First-principles data

According to TASK, an As vacancy close to the interface between Al2O3 and the cation-terminated (001) surface of In0.5Ga0.5As (2.0 Å into the In0.5Ga0.5As from interface 1, the upper cation-terminated (001) face of In0.5Ga0.5As against Al2O3) (remark: one site in one model; one charge is only metastable; includes a wider rearrangement of the stack; the same calculation in HSE06 missed its lab check) has a transition level above valence band of In0.5Ga0.5As (+3/+1) of -0.74 eV, a transition level above valence band of In0.5Ga0.5As (+2/+1) of -1.32 eV, a transition level above valence band of In0.5Ga0.5As (-1/-2) of 1.99 eV, a transition level above valence band of In0.5Ga0.5As (-1/-3) of 1.62 eV and a transition level above valence band of In0.5Ga0.5As (-2/-3) of 1.24 eV. According to DD-PBE0 on HSE06 geometries, B on Mg's site next to Sc on Mg's site in MgO [Fm-3m] (charge +1, spin 1/2, about Cs symmetry, nucleus: Mg with 6 O at 2.04 to 2.12 Å and 1 B at 2.53 Å, 2.53 Å from the atom with the most spin) has a quadrupole coupling eQVzz/h of ²⁵Mg of -1.54 MHz and a net spin on the atom (in its Voronoi cell) of 0.005 electrons.